Calculated properties

hybrid DFT (HSE06) run on a Si dangling bond (backed by two Si and one O) near the interface of HfO2 on Si(001), 0.6 Å into the Si from interface 2, the lower (001) face of Si against HfO2, total charge 0, reaction: Si• + HCl → Si-Cl + H (remark: one path at one site in one model; the released atom ends up bonded, not free; not checked against measurements) finished: final-state energy relative to the isolated neutral dangling bond and gas-phase HCl = -0.02 eV